DFT results

harmonic transition-state theory on r²SCAN+rVV10//rev-vdW-DF2 predicts that AlH$_{2}$Cl* → AlHCl* + H* on Ru(0001) (remark: the same calculation in rev-vdW-DF2 missed its lab check on barriers) has a lg(k$_{rev}$/s⁻¹) at 300 °C, site-normalised, unit coverages of 12.7 and a reactive sticking coefficient at 300 °C (log10) of 0.0.